{"compound": "Hg4SeS3", "space_group": "C2, #5", "method": "r2SCAN meta-GGA", "bulk modulus B_0 [GPa]": 17}
{"compound": "MgMnTi(PO4)3", "space_group": "Cc, #9", "method": "r2SCAN+U", "bulk modulus B_0 [GPa]": 133}
{"compound": "Sc2GaGe", "space_group": "Amm2, #38", "method": "r2SCAN meta-GGA", "bulk modulus B_0 [GPa]": 92}
{"compound": "V2O5", "space_group": "C2/m, #12", "system": "(001) slab", "method": "r2SCAN+rVV10", "VBM depth below vacuum [eV]": 8.88}
{"compound": "PbMgCdO4", "space_group": "P4_122, #91", "method": "r2SCAN+rVV10", "DOS effective mass of electrons m_de [m_0]": 0.22, "hole density-of-states effective mass [m_0]": 3.99, "closest approach in energy of the next band to the lowest conduction band in the vicinity of the CBM [eV]": 1.85, "smallest principal value of the conduction-band effective mass tensor [m_0]": 0.23, "effective electron mass m_n* in the direction of largest mass [m_0]": 0.24, "magnitude of the exchange splitting of the conduction band edge [eV]": 0.00}
{"compound": "AgC2S2O6F6", "space_group": "P-1", "system": "neutral O vacancy", "method": "r2SCAN+rVV10", "ΔM_tot per vacancy [μ_B]": 0.00}
{"compound": "Cd2Sn2Sb3As", "space_group": "C2, #5", "system": "(110) slab", "method": "r2SCAN meta-GGA", "non-dissociative H2O adsorption energy with the r2SCAN functional [eV]": -0.54}
{"compound": "SnS2", "space_group": "Fd-3m, #227", "method": "r2SCAN meta-GGA", "E_form [eV per atom]": -0.49, "experiment": "SnS2 (berndtite, P-3m1): formation enthalpy -40 kcal/mol"}
{"compound": "modderite (CoAs)", "system": "(011) slab", "method": "r2SCAN meta-GGA", "remark": "on (011), O next to Co, H to As", "activation barrier E_a for H2O(ads) dissociation calculated with the r2SCAN functional [eV]": 1.23, "r2SCAN H2O(g) dissociative chemisorption barrier [eV]": 0.90, "adsorption energy ΔE_ads of H2O dissociated into neighboring fragments, calculated with r2SCAN [eV]": 0.33, "H2O dissociation TS energy (r2SCAN) [eV]": 0.903}
{"compound": "dolomite-type BaTi(BO3)2", "method": "r2SCAN meta-GGA", "net magnetic moment μ [μB/atom]": 0.00}
{"compound": "LiMg2InTe4", "space_group": "I-42m, #121", "method": "derived from HSE06, and from the study of doping limits (r2SCAN, against HSE06's band edges)", "width of the Fermi-level window between the doping limits [eV]": 1.06}
{"compound": "Ni2TiO4", "space_group": "Fd-3m, #227", "method": "HSE06 hybrid DFT", "remark": "the magnetic order is undecided", "maximum on-site magnetic moment [μ_B]": 1.71, "net magnetization [T]": 0.64, "magnetic energy difference ΔE = E_other − E_FM (lowest-energy other order) [meV per magnetic atom]": 1}
{"compound": "PbZrO4", "space_group": "P2/c", "system": "(110) surface", "method": "r2SCAN+rVV10", "γ_surf [J m⁻²]": 1.37}
{"compound": "Co3S4", "space_group": "Fd-3m", "method": "r2SCAN meta-GGA", "maximum on-site magnetic moment [μ_B]": 2.02, "net magnetization [T]": 0.00, "magnetic energy difference ΔE = E_other − E_FM (lowest-energy other order) [meV per magnetic atom]": -123}
{"compound": "In6Se7", "space_group": "P2_1/m, #11", "system": "(10-1) slab", "method": "r2SCAN+rVV10", "γ_surf [J m⁻²]": 0.48}
{"compound": "Mg15Si", "space_group": "P-6m2, #187", "method": "r2SCAN meta-GGA", "theoretical density [g/cm³]": 1.87, "energy above the convex hull of competing phases [meV atom⁻¹]": 68, "atomisation energy per atom [eV per atom]": 1.87, "electronic density of states at the Fermi level N(E_F) [per eV per atom]": 0.42}